First-principles data

We ran HSE06+SOC on conduction electrons in CsCdAuS₂ [Cmme] and found that its Seebeck coefficient at 600 K (doping 1e+18 per cm³) is -553 μV/K, its Seebeck coefficient at 600 K (doping 1e+19 per cm³) is -356 μV/K, its Seebeck coefficient at 600 K (doping 1e+20 per cm³) is -174 μV/K and its Seebeck coefficient at 600 K (doping 1e+21 per cm³) is -51 μV/K.

We ran r²SCAN+SOC on holes in CaGaB3O7 [Cmme] and found that its Seebeck coefficient at 600 K (doping 1e+18 per cm³) is 745 μV/K, its Seebeck coefficient at 600 K (doping 1e+19 per cm³) is 548 μV/K, its Seebeck coefficient at 600 K (doping 1e+20 per cm³) is 354 μV/K and its Seebeck coefficient at 600 K (doping 1e+21 per cm³) is 181 μV/K.

We ran HSE06+SOC on conduction electrons in NaCu₃Te₂ [R3̄m] and found that its Seebeck coefficient at 600 K (doping 1e+18 per cm³) is -345 μV/K, its Seebeck coefficient at 600 K (doping 1e+19 per cm³) is -182 μV/K and its Seebeck coefficient at 600 K (doping 1e+20 per cm³) is -142 μV/K.

We ran r²SCAN+SOC on holes in Ga7AlP8 [F-43m] and found that its Seebeck coefficient at 600 K (doping 1e+18 per cm³) is 630 μV/K, its Seebeck coefficient at 600 K (doping 1e+19 per cm³) is 433 μV/K, its Seebeck coefficient at 600 K (doping 1e+20 per cm³) is 242 μV/K and its Seebeck coefficient at 600 K (doping 1e+21 per cm³) is 86 μV/K.

We ran HSE06+SOC on conduction electrons in ZrGeTeSe₃ [Cmc2₁] and found that its Seebeck coefficient at 600 K (doping 1e+18 per cm³) is -586 μV/K, its Seebeck coefficient at 600 K (doping 1e+19 per cm³) is -389 μV/K, its Seebeck coefficient at 600 K (doping 1e+20 per cm³) is -205 μV/K and its Seebeck coefficient at 600 K (doping 1e+21 per cm³) is -62 μV/K.

When conduction electrons in indium sesquiselenide [P3̄m1] is calculated with r²SCAN+SOC (remark: The undoped crystal's own electrons and holes change the coefficient by 10 μV/K or more up to 10¹⁸ per cm³ at 300 K, up to 10¹⁹ at 600 K and up to 10²⁰ at 900 K, and the second set's often at heavier doping and lower temperature too. Those values hang on the gap, and on giving electrons and holes the same relaxation time. r2SCAN usually makes a gap too narrow. HSE06 gives these bands a gap of 0.60 eV), the Seebeck coefficient at 600 K (doping 1e+18 per cm³) is -128 μV/K, the Seebeck coefficient at 600 K (doping 1e+19 per cm³) is -203 μV/K and the Seebeck coefficient at 600 K (doping 1e+20 per cm³) is -139 μV/K.

When p-type conduction in antiperovskite Sc₃AlC is calculated with r²SCAN+SOC (remark: The undoped crystal's own electrons and holes change the coefficient by 10 μV/K or more up to 10²⁰ per cm³ at 300 K, up to 10²¹ at 600 K and up to 10²¹ at 900 K, and the second set's often at heavier doping and lower temperature too. Those values, of which some even have their sign reversed, hang on the overlap, and on giving electrons and holes the same relaxation time. r2SCAN can close a real gap. HSE06 gives these bands no gap), the Seebeck coefficient at 600 K (doping 1e+18 per cm³) is -31 μV/K, the Seebeck coefficient at 600 K (doping 1e+19 per cm³) is -30 μV/K, the Seebeck coefficient at 600 K (doping 1e+20 per cm³) is -17 μV/K and the Seebeck coefficient at 600 K (doping 1e+21 per cm³) is 78 μV/K.

We ran HSE06+SOC on electrons in Bi2O2(TeO3) [Aem2] and found that its Seebeck coefficient at 600 K (doping 1e+18 per cm³) is -568 μV/K, its Seebeck coefficient at 600 K (doping 1e+19 per cm³) is -370 μV/K, its Seebeck coefficient at 600 K (doping 1e+20 per cm³) is -177 μV/K and its Seebeck coefficient at 600 K (doping 1e+21 per cm³) is -15 μV/K.

We ran HSE06+SOC on conduction electrons in Cs₃TiF₇ [P4/mbm] (remark: The electrons are so heavy that they may hop rather than move in bands, which the calculation assumes) and found that its Seebeck coefficient at 600 K (doping 1e+18 per cm³) is -858 μV/K, its Seebeck coefficient at 600 K (doping 1e+19 per cm³) is -659 μV/K, its Seebeck coefficient at 600 K (doping 1e+20 per cm³) is -461 μV/K and its Seebeck coefficient at 600 K (doping 1e+21 per cm³) is -260 μV/K.

When conduction electrons in tetragonal arsenic anhydride is calculated with HSE06+SOC, the Seebeck coefficient at 600 K (doping 1e+18 per cm³) is -461 μV/K, the Seebeck coefficient at 600 K (doping 1e+19 per cm³) is -267 μV/K and the Seebeck coefficient at 600 K (doping 1e+20 per cm³) is -102 μV/K.

We ran r²SCAN+SOC on conduction electrons in aluminium antimonide [P4₂/mnm] (remark: The undoped crystal's own electrons and holes change the coefficient by 10 μV/K or more up to 10¹⁸ per cm³ at 900 K, and the second set's often at heavier doping and lower temperature too. Those values hang on the gap, and on giving electrons and holes the same relaxation time. r2SCAN usually makes a gap too narrow. HSE06 gives these bands a gap of 1.12 eV) and found that its Seebeck coefficient at 600 K (doping 1e+18 per cm³) is -485 μV/K, its Seebeck coefficient at 600 K (doping 1e+19 per cm³) is -293 μV/K, its Seebeck coefficient at 600 K (doping 1e+20 per cm³) is -143 μV/K and its Seebeck coefficient at 600 K (doping 1e+21 per cm³) is -81 μV/K.

We ran r²SCAN+SOC on electrons in Ba2ZrTiS6 [R-3m] (remark: The undoped crystal's own electrons and holes change the coefficient by 10 μV/K or more up to 10¹⁸ per cm³ at 300 K, up to 10¹⁹ at 600 K and up to 10²⁰ at 900 K, and the second set's often at heavier doping and lower temperature too. Those values hang on the gap, and on giving electrons and holes the same relaxation time. r2SCAN usually makes a gap too narrow. HSE06 gives these bands a gap of 0.64 eV) and found that its Seebeck coefficient at 600 K (doping 1e+18 per cm³) is -101 μV/K, its Seebeck coefficient at 600 K (doping 1e+19 per cm³) is -180 μV/K, its Seebeck coefficient at 600 K (doping 1e+20 per cm³) is -113 μV/K and its Seebeck coefficient at 600 K (doping 1e+21 per cm³) is -67 μV/K.

When p-type conduction in tricalcium disilicate [Ima2] is calculated with HSE06+SOC (remark: The holes are so heavy that they may hop rather than move in bands, which the calculation assumes), the Seebeck coefficient at 600 K (doping 1e+18 per cm³) is 804 μV/K, the Seebeck coefficient at 600 K (doping 1e+19 per cm³) is 605 μV/K, the Seebeck coefficient at 600 K (doping 1e+20 per cm³) is 407 μV/K and the Seebeck coefficient at 600 K (doping 1e+21 per cm³) is 211 μV/K.

When holes in GeSb2Se4 [R-3m] is calculated with r²SCAN+SOC (remark: The undoped crystal's own electrons and holes change the coefficient by 10 μV/K or more up to 10¹⁹ per cm³ at 600 K and up to 10¹⁹ at 900 K, and the second set's often at heavier doping and lower temperature too. Those values hang on the gap, and on giving electrons and holes the same relaxation time. r2SCAN usually makes a gap too narrow. HSE06 gives these bands a gap of 0.30 eV), the Seebeck coefficient at 600 K (doping 1e+18 per cm³) is 149 μV/K, the Seebeck coefficient at 600 K (doping 1e+19 per cm³) is 298 μV/K, the Seebeck coefficient at 600 K (doping 1e+20 per cm³) is 198 μV/K and the Seebeck coefficient at 600 K (doping 1e+21 per cm³) is 80 μV/K.

When conduction electrons in α-tristrontium phosphate [R3̄m] is calculated with HSE06+SOC, the Seebeck coefficient at 600 K (doping 1e+18 per cm³) is -494 μV/K, the Seebeck coefficient at 600 K (doping 1e+19 per cm³) is -301 μV/K, the Seebeck coefficient at 600 K (doping 1e+20 per cm³) is -146 μV/K and the Seebeck coefficient at 600 K (doping 1e+21 per cm³) is -84 μV/K.

We ran r²SCAN+SOC on p-type conduction in Ba₄ZrTi₃O₁₂ [I4mm] and found that its Seebeck coefficient at 600 K (doping 1e+18 per cm³) is 731 μV/K, its Seebeck coefficient at 600 K (doping 1e+19 per cm³) is 532 μV/K, its Seebeck coefficient at 600 K (doping 1e+20 per cm³) is 336 μV/K and its Seebeck coefficient at 600 K (doping 1e+21 per cm³) is 154 μV/K.